Simulation summary

Q: What does HSE06 give for Sn2ZnO2Cl2 (C2/m)?
A: The ΔH_f is -1.26 eV per atom.

Q: What does PBEsol give for ZnTiBr6 (Fm-3m)?
A: The ΔH_f is -0.99 eV per atom.

Task: estimate the LDA result for hexagonal ZrPdSi (P-62m) (remark: doubtful: it includes the strain energy of another functional's geometry).
Answer: ΔH_f -1.03 eV per atom

Q: What does PBEsol give for triclinic BeAg2GeTe3S (P1)?
A: The ΔH_f is -0.18 eV per atom.

Task: estimate the r2SCAN result for monoclinic WPO4F (C2/c).
Answer: ΔH_f -2.15 eV per atom

Q: What does r2SCAN give for hexagonal ordered Ta0.5Nb0.5Ir3 (P-6m2)?
A: The ΔH_f is -0.71 eV per atom.

Q: What does r2SCAN give for trigonal Cr2TiW2N5 (P3m1) (P3m1-type order, 5% pairs of dissimilar atoms) (remark: doubtful: it includes the strain energy of another functional's geometry)?
A: The ΔH_f is -0.68 eV per atom.

Q: What does rVV10 give for monoclinic C6N4 (P2_1/c)?
A: The ΔH_f is 0.49 eV per atom.